Calculated properties

With DFT-PBEsol, we obtain for a (100)-oriented film of MnCoSn4 (about 10 Å thick) an a of 5.322 Å, a unit-cell edge length b of 6.431 Å, a ⟨dNN⟩ of 2.612 Å and a thickness t measured between outermost atomic centres of 8.699 Å.
With SCAN, we obtain for the (010) surface plane of MgZnO2 (Pmc2_1, no. 26) (16.8 Å film) a theoretical Eg of 2.07 eV. Experiment gives Mg0.5Zn0.5O (alloy) a band gap of 4.5 eV (film).
Calculations on the (001) surface plane of BaIrO5 (P-1, no. 2) (13.2 Å film) with MS-PBEl yield an E_vac − EF of 4.53 eV.
With HSE12, we obtain for a v_As[0] center in Al4NPAs2 (Pmm2, no. 25) (32-atom cell) a density of electronic states g(E) within roughly 0.4 eV on either side of the Fermi level of 0.090 states/eV per atom.
With DFT-HSE06, we obtain for a v_Cs[0] center in Cs2SnHgBr6 (R-3, no. 148) (30-atom cell, from the pure elements) (remark: doubtful: it includes the strain energy of another functional's geometry) a ΔEf of 3.91 eV.
Calculations on a 2D slab of ScHCl (R-3m, no. 166) (1 layer) with rVV10 yield a density of electronic states g(E) within roughly 0.2 eV on either side of the Fermi level of 0.223 states/eV per atom.
With DFT-PBEsol, we obtain for CrB-type YSi (Cmcm, no. 63) a volume per atom of 21.1 Å³ per atom.
With MACE-MPA-0 (machine-learned potential), we obtain for a Sb_Te center (site 3 of 5) in a sheet of In2Ga4Te5Se (1 in 15) an energy of substitution of 0.79 eV.
Calculations on the (100) surface plane of YZrGe (P4/nmm, no. 129) (8.3 Å film) with DFT-PBEsol yield an E_vac − EF of 3.41 eV.
Calculations on a neutral In-on-Ni antisite in MgRhNiIn (F-43m) (32-atom cell, from the pure elements) with MACE-MPA-0 (machine-learned potential) yield a ΔEf of 1.11 eV.
Calculations on a neutral Te vacancy (next to 3 In) in a sheet of InSbSeTe2 (35-atom cell) with PBEsol+D3 (remark: doubtful) yield an IP of 4.50 eV.
With DFT-PBEsol, we obtain for an Au_Ga[0] center in ScAuGa (P-6m2, no. 187) (36-atom cell) (remark: doubtful) a density of electronic states g(E) within roughly 0.4 eV on either side of the Fermi level of 0.503 states/eV per atom.
With HISS, we obtain for a Pt_Ni center in Hf3Fe2Ni (P4/mmm, no. 123) (1 in 4) (remark: doubtful: the average over energy may be far from the value at the Fermi level itself, and can even change the other way) a density of electronic states g(E) within roughly 0.4 eV on either side of the Fermi level of 0.367 states/eV per atom.
With DFT-HSE06, we obtain for the (100) surface plane of MgZr3 (Pmmn, no. 59) (10.3 Å film) a theoretical Eg of 0.00 eV.
Calculations on HfZrTi2S8 (C2/m, no. 12) with DFT-r2SCAN yield a directional harmonic mean hole mass ⟨1/mh*⟩⁻¹ of 0.304 m₀.
Calculations on the (100) surface plane of MgAgCu2 (I4/mmm, no. 139) (7.7 Å film) with DFT-HSE06 (remark: doubtful) yield a density of electronic states g(E) within roughly 0.2 eV on either side of the Fermi level of 0.266 states/eV per atom.
Calculations on Zr2AgIn (P4/mmm, no. 123) with DFT-PBEsol yield a bulk modulus B of 112 GPa.
With rVV10, we obtain for Bi substituting for Se (site 2 of 3) in Ta2PdSe6 (C2/m) (1 in 18) an energy of substitution of 1.80 eV.
With DFT-HSE06, we obtain for a v_As[0] center (3-fold site) in AlB3P2As2 (P3m1, no. 156) (32-atom cell, from the pure elements) (remark: doubtful: it includes the strain energy of another functional's geometry) a ΔEf of 2.79 eV.
Calculations on InGa3Al2P6 (C222, no. 21) with r2SCAN-L yield a theoretical widest gap in the density of states around EF of 1.845 eV and a theoretical gap between the highest occupied and lowest unoccupied levels of 1.845 eV.
With r2SCAN+rVV10, we obtain for Ge3SeS2 (Ima2) a volume per atom of 22.1 Å³ per atom.
Calculations on La4GeAs2 (I-42d, no. 122) with MS-PBEl yield a density of electronic states g(E) within roughly 0.4 eV on either side of the Fermi level of 0.794 states/eV per atom.
Calculations on a S_Te center in LaAgSeTe (P2_1/c, no. 14) (1 in 8) with DFT-PBEsol yield an energy of substitution of -0.30 eV.
With DFT-HSE06, we obtain for a neutral Sc-on-Al antisite in Sc2Pt3Al (R-3m) (24-atom cell, from the pure elements) (remark: doubtful: it includes the strain energy of another functional's geometry) a ΔEf of 0.85 eV.